DFT results

## the reaction CH3OH* → CH2OH* + H* on Rh(211) precovered with 1.7 (EtCp) per nm², 1.78 nm² cell
r2SCAN+rVV10//rev-vdW-DF2 results
remark: the same calculation in rev-vdW-DF2 missed its lab check on clean surfaces' barriers; the slab's lower magnetic state isn't used; the clean surface's cell may differ in width
energy of the transition state less that on the clean surface, both relative to the gas: 0.16 eV

## reaction Ir(C2H4)2(acac)* → Ir(CH3C(O)CC(CH3)O)(C2H4)2* + H* on Ir(111) precovered with 2.5 acac per nm², 1.61 nm² cell, acac: acetylacetonate
optB88-vdW//rev-vdW-DF2 results
remark: the same calculation in rev-vdW-DF2 missed its lab check on clean surfaces' barriers; the barrier may be far too high, as the path may not begin at the reactant's lowest pose; it binds differently on the clean surface
energy of the transition state less that on the clean surface, both relative to the gas: 1.98 eV